Q: What does r2SCAN+rVV10 give for Ga$_2$In$_2$SiTe$_4$ (C2, #5)?
A: The total magnetic moment per atom is 0.00 μB per atom.

Q: What does DFT (r2SCAN) give for ReTi$_2$Zr$_6$ (C2/m, #12)?
A: The total magnetic moment per atom is 0.00 μB per atom.

Q: What does r2SCAN+rVV10 give for LaO$_3$ (C2/m, #12)?
A: The total magnetic moment per atom is 0.00 μB per atom.

Q: What does r2SCAN+U give for Co$_2$HgO$_4$ (Fd$\bar{3}$m, #227)?
A: The total magnetic moment per atom is 0.00 μB per atom.

Q: What does DFT (r2SCAN) give for Al$_6$Ni$_5$O$_{14}$ (Cmmm, #65)?
A: The total magnetic moment per atom is 0.00 μB per atom.

Task: estimate the DFT-PBEsol result for Nb5BeSi2 (I4/mcm).
Answer: total magnetic moment per atom 0.00 μB per atom

Q: What does DFT (r2SCAN) give for Ti$_2$La$_2$SiO$_9$ (C2/m, #12)?
A: The total magnetic moment per atom is 0.00 μB per atom.

Q: What does DFT (r2SCAN) give for Ga$_2$Sc$_2$Sr$_3$BaO$_{10}$ (P$\bar{6}$2c, #190)?
A: The total magnetic moment per atom is 0.00 μB per atom.

Q: What does hybrid DFT (HSE06) give for AlRu$_4$TaTiSi (P4/mmm, #123)?
A: The total magnetic moment per atom is 0.00 μB per atom.

Task: estimate the DFT (r2SCAN) result for Re$_2$Zn$_2$O$_9$ (C2/m, #12).
Answer: total magnetic moment per atom 0.00 μB per atom

Q: What does DFT (r2SCAN) give for Zn$_5$As$_2$S$_{10}$ (C2, #5)?
A: The total magnetic moment per atom is 0.00 μB per atom.

Q: What does DFT (r2SCAN) give for NaNbSiO5 (P21/c)?
A: The total magnetic moment per atom is 0.00 μB per atom.

Task: estimate the DFT (r2SCAN) result for Mo2Si (Fddd).
Answer: total magnetic moment per atom 0.00 μB per atom

Q: What does DFT (r2SCAN) give for CoYB$_4$ (Pbam, #55)?
A: The total magnetic moment per atom is 0.00 μB per atom.

Task: estimate the DFT (r2SCAN) result for Cs$_3$Ge (P1, #1).
Answer: total magnetic moment per atom 0.00 μB per atom

Q: What does r2SCAN+U give for V$_2$ThSrO$_8$ (I$\bar{4}$, #82)?
A: The total magnetic moment per atom is 0.00 μB per atom.